Simulation summary

CuAu₂Sn₄ (C2/m, No. 12); DFT-r2SCAN; states at the Fermi level 0.37 per eV per atom
Ba₂LaZn₂TaO₈ (P4/mmm, No. 123); DFT-r2SCAN; bulk modulus 148 GPa
LiGaP2Se6 (P-31c); r2SCAN with spin–orbit coupling; r2SCAN gap with the coupling 1.32 eV
Na3MnPu2Te6 (C2/m); r2SCAN+rVV10; nearest neighbours (Mn–Te) 2.94 Å; nearest neighbours (Pu–Te) 3.09 Å; nearest neighbours (Na–Te) 3.18 Å